First-principles data

Compound	Symmetry	System	Functional	Longest Pb bond length in the first coordination shell [Å]	Lattice strain Δd/d_0 of the (001) planes [%]
Ti₂CdPb	Pmmm, orthorhombic	+0.75% (001) biaxial strain	DFT-PBE	3.107	-0.524